Computed values

Compound & Case & Theory & Mean O–Mo distance (defect O to 3 Mo neighbours) [Å] & Mean F–Mo distance (defect F to 2 Mo neighbours) [Å] \\
\hline
2H-molybdenum disulfide & pair made of a substitutional O impurity at the S site and a substitutional F impurity at the S site (O_S–F_S), 2H structure with measured lattice constants, Cs-symmetric defect in charge state -1 & HSE06 hybrid DFT & 2.033 & 2.123 \\